Compound & Symmetry & Method & Remark & Result \\
\hline
Y2Bi2O & C2/m & r2SCAN+rVV10 & metallic, and in good metals electrons carry most of the heat & K/G 1.90; longitudinal elastic wave velocity (v$_{l}$) 3.51 km/s; transverse speed of sound 1.95 km/s; average speed of sound 2.17 km/s; Debye temperature T$_{D}$ 220 K; glass limit of κ$_{lat}$ 0.48 W/(m·K) \\
monoclinic intermetallic Zr$_{5}$Fe & No. 12 & DFT (r2SCAN) & - & stiffness coefficient c$_{44}$ 31.3 GPa; stiffness coefficient c$_{55}$ 43.8 GPa; stiffness coefficient c$_{66}$ 40.7 GPa; stiffness coefficient c$_{15}$ 1.2 GPa; stiffness coefficient c$_{25}$ -7.4 GPa; stiffness coefficient c$_{35}$ 16.1 GPa \\